First-principles data

| crystal | symmetry | case | functional | work function [eV] |
|---|---|---|---|---|
| Pt₂HfSi | Pnma, no. 62 | (110) surface plane | r2SCAN meta-GGA | 4.76 |
| Fe₈Co | I4/mmm, no. 139 | (100) surface plane | r2SCAN meta-GGA | 3.72 |
| NaPd₅Si₂ | Immm, no. 71 | (121) surface plane | r2SCAN meta-GGA | 4.50 |
| KCuSe2 | Pmmm | (011) surface | r²SCAN+rVV10 | 4.63 |
| V₈Co | R3̄, no. 148 | (31̄2̄1) surface plane | r2SCAN meta-GGA | 3.80 |
| LiAu₇Al₂ | I4/mmm, no. 139 | (316) surface plane | r2SCAN meta-GGA | 4.58 |
| BaIr₂In₃ | Cmcm, no. 63 | (110) surface plane | r²SCAN+rVV10 | 3.24 |
| SnVO₄ | Cmmm, no. 65 | (021) surface plane | r2SCAN meta-GGA | 4.81 |
| HfTa2B4 | Immm | (100) surface | r2SCAN meta-GGA | 4.05 |
| NbCuSi | P4/nmm, no. 129 | (111) surface plane | r2SCAN meta-GGA | 4.80 |
| PdRhO₂ delafossite | - | (011̄2) surface plane | r2SCAN meta-GGA | 4.74 |
| Mg2RhH4 | Immm | (011) surface | r2SCAN meta-GGA | 3.35 |